Simulation summary

CSi in P6_3mc, #186 (B4 structure, fully relaxed (pure) shear in the (0001)[2-1-10] system) was studied in RPBE (remark: not checked against measurements), where its engineering shear strain γ at the ideal shear strength equals 31.5 %. Within HISS, C on O's site with added H near the interface of amorphous Al2O3 on bixbyite In2O3(001) (0.4 Å into the amorphous Al2O3 from interface 1) (remark: one site in one model; the defect moves or rebonds away from this site; the passivant doesn't stay bonded at the defect; a nearby site is lower; a lower state of another sort isn't counted; includes a wider rearrangement of the stack; an unsure charge correction; its depth differs with its charge; not checked against measurements) is found to have a ΔEr (exothermic if negative) for passivation with H2 molecules as the atom source or sink, at εF = midgap of In2O3 (bixbyite) of -2.03 eV.